Simulation summary

Crystal & Space group & Method & Shortest Pu–O distance [angstrom] & Shortest Ni–O distance [angstrom] & Shortest Rb–O distance [angstrom] \\
\hline
Pu$_{3}$NiRb$_{2}$O$_{12}$ & P$\bar{1}$, #2 & r2SCAN+U & 1.84 & 2.00 & 3.19 \\